r²SCAN+rVV10 gives CuSbSr (space group #194) a rms displacement at 298 K (Sr, c) of 0.096 Å, a rms displacement at 298 K (Sr, perpendicular to c) of 0.098 Å, a rms displacement at 298 K (Cu, c) of 0.127 Å, a rms displacement at 298 K (Cu, perpendicular to c) of 0.094 Å, a rms displacement at 298 K (Sb, c) of 0.104 Å and a rms displacement at 298 K (Sb, perpendicular to c) of 0.079 Å.
r2SCAN meta-GGA predicts that LuY15O24 (space group C2) has a rms displacement at 298 K (O, a) of 0.075 Å, a rms displacement at 298 K (O, b) of 0.075 Å and a rms displacement at 298 K (O, c) of 0.075 Å.